Calculated properties

DFT (PBE) gives K2SiH7 (R-3m, rhombohedral) a volume of 12.8 Å3/atom.
r2SCAN+rVV10 gives Zr2O3Te (P4/nmm, tetragonal) an incompressibility of 83 GPa.
r2SCAN meta-GGA gives TiCoRhSn (F-43m, cubic) a calculated density of 9.08 g/cm^3, an atomisation energy per atom of 5.10 eV per atom and a density of states at the Fermi level of 0.177 per eV per atom.
r2SCAN meta-GGA predicts that Er2Co3Al9 (Cmcm, orthorhombic) has an incompressibility of 123 GPa.
DFT (PBE) predicts that LaAg2In (Fm-3m) has a calculated Eg of 0.00 eV.
r2SCAN meta-GGA gives LiScSiO4 (C2/m, monoclinic) a calculated density of 2.54 g/cm^3, an E_hull (compound itself excluded from the hull) of 183 meV atom⁻¹ and an atomisation energy per atom of 6.13 eV per atom.
HSE06 hybrid DFT predicts that Y6NiCl10 (P-1, triclinic) has a calculated Eg of 0.83 eV.
r2SCAN meta-GGA predicts that LiCrVF6 (P312, trigonal) has a volume of 10.6 Å3/atom.